Simulation summary

Mo self-adatom on Mo(110) with 25 at.% Ga in the outermost layer
functional: r2SCAN+rVV10
remark: the added element's arrangement is assumed
distance to the nearest Mo atom (at its lowest site): 2.38 Å
height above the clean surface's outermost atom (at its lowest site): 1.55 Å
Bader charge (at its lowest site): -0.08 e
magnitude of its Hirshfeld spin moment (at its lowest site): 0.00 μB

adsorbed Au monomer on the clean (001) surface of beta-Mo2N
functional: rev-vdW-DF2
distance to the nearest Mo atom (at the easiest hop's saddle): 2.56 Å
height above the clean surface's outermost atom (at the easiest hop's saddle): 2.21 Å
Bader charge (at the easiest hop's saddle): -0.46 e
magnitude of its Hirshfeld spin moment (at the easiest hop's saddle): 0.00 μB

a single Cu adatom on one layer of pseudomorphic Mo on Ru(0001)
functional: r2SCAN+rVV10
remark: the added element's arrangement is assumed
distance to the nearest Mo atom (at the easiest hop's saddle): 2.51 Å
height above the clean surface's outermost atom (at the easiest hop's saddle): 2.04 Å
Bader charge (at the easiest hop's saddle): -0.18 e
magnitude of its Hirshfeld spin moment (at the easiest hop's saddle): 0.00 μB

single Ru adatom on Co(0001) with 0.25 ML Mo substituted into the top layer
functional: RPBE
remark: functionals disagree on its spin; the added element's arrangement is assumed
distance to the nearest Mo atom (at its lowest site): 2.28 Å
height above the clean surface's outermost atom (at its lowest site): 1.79 Å
Bader charge (at its lowest site): -0.22 e
magnitude of its Hirshfeld spin moment (at its lowest site): 0.66 μB

one W ad-atom on W(110) covered by 1.0 ML of pseudomorphic Mo
functional: r2SCAN+rVV10
remark: the added element's arrangement is assumed
distance to the nearest Mo atom (at its lowest site): 2.40 Å
height above the clean surface's outermost atom (at its lowest site): 1.80 Å
Bader charge (at its lowest site): -0.22 e
magnitude of its Hirshfeld spin moment (at its lowest site): 0.00 μB